We ran r2SCAN+rVV10 on the reaction Hf(NMe2)4 → C8H23HfN4* + H* (by C-H scission; Hf(NMe2)4 = tetrakis(dimethylamido)hafnium) at a full inhibitor layer of trimethoxy(propyl)silane (bound by Si(nPr)(OMe)3 → SiC5H13O2* + CH2O* + ½ H2; 2.0 per nm²), less one molecule per cell, on clean Mo(110) (1.54 nm² surface unit cell) and found that its Bader atomic charge of the Mo atom taking part in the reaction, at the transition state is 0.15 e, its Bader atomic charge of the C atom taking part in the reaction, at the transition state is 0.04 e and its Bader atomic charge of the H atom taking part in the reaction, at the transition state is -0.16 e.
We ran ωB97X-D3(BJ) on gaseous InMe2(OPh)⁻ (doublet, anion of: dimethyl(phenoxo)indium) and found that its In partial atomic charge (Hirshfeld) is 0.24 e, its Hirshfeld charge per methyl ligand is -0.32 e, its Hirshfeld charge on the phenoxo ligand is -0.61 e, its Hirshfeld spin population on the In atom is 0.71, its Hirshfeld spin population on each methyl ligand is 0.11 and its Hirshfeld spin population on the phenoxo ligand is 0.07.
We ran r2SCAN-D4/SMD//B3LYP-D4 on the aqueous cleavage of the P-O bond of [PH(O)2-OCH2CH3]⁻ by OH⁻ (3 further explicit waters, etchant at 1 mol/L, associative path) (remark: this method missed its lab check; continuum solvation is poor at so high a charge) and found that its Gibbs free energy barrier at 25 °C (largest rise from the reactants or any preceding minimum) is 113.6 kJ/mol and its log₁₀(k_TST/s⁻¹) per bond (25 °C, [etchant] = 1 M) is -7.1.
We ran PBE0-D3(BJ)//ωB97X-D3(BJ) on the gas-phase dissociative ionization e⁻ + BMe2(OH) → BMe(OH) + CH3⁺ + 2 e⁻ (remark: not checked against measurements) and found that its 0 K thermochemical limit for the reaction is 14.28 eV.
When the etch step (*Si)SiCl3 + HCl(g) → *SiH + SiCl4(g) (HCl breaking the last Si-Si back bond; once the site has reacted with 2 HCl) on (110) surface of silicon with every outermost atom terminated by a single hydrogen atom (1.25 nm² supercell) is calculated with r2SCAN+rVV10 (remark: may include the relief of strain in an etched pit), the outward dipole difference per cell, μ_final − μ_initial, between the surfaces after and before the step, with any gaseous product desorbed is 0.34 e Å.
We ran LAK on r2SCAN geometries on a Zn atom (bonded to 5 O at 2.00 to 2.17 Å) in non-crystalline In–Ga–Zn oxide with [In]:[Ga]:[Zn] = 1:1:2 (quenched structure 2, no defects) (remark: such values missed their lab check; a learned potential made the glass) and found that its zinc-67 quadrupolar coupling C_Q is 21.9 MHz.
We ran r2SCAN meta-GGA on an In atom (bonded to 4 O; 3.98 Å from the defect) at interstitial H (charge +1; as a hydroxyl; nearest metals Zn at 2.4 Å, Ga at 2.5 Å, Zn at 2.7 Å, Zn at 3.3 Å and Zn at 3.3 Å) in low-density a-InGaZnO4 model with ρ = 4.75 g·cm⁻³ (remark: not checked against measurements; a learned potential made the glass; includes a lasting rearrangement of the glass; without the cell's charged background, about 0.2 eV higher per unit of positive charge; with the core hole its sign may differ) and found that its initial-state ΔBE(In 1s) vs. the In mean in the defect-free film is -0.03 eV and its ΔEB(In 1s, initial state) with respect to the same site in the defect-free cell is 0.35 eV.
When an O atom (bonded to 2 In and 2 Zn; 2.43 Å from the defect) at an O vacancy holding two H (charge 0; as two H on metals; the missing O was bonded to 2 In and 2 Zn; nearest metals Zn at 2.0 Å, In at 2.1 Å, In at 2.2 Å, Zn at 2.5 Å and Zn at 3.4 Å) in amorphous In-Ga-Zn oxide (In:Ga:Zn = 2:1:1) is calculated with LAK on r2SCAN geometries (remark: such values missed their lab check; a learned potential made the glass), the ¹⁷O quadrupolar coupling constant C_Q is -2.31 MHz.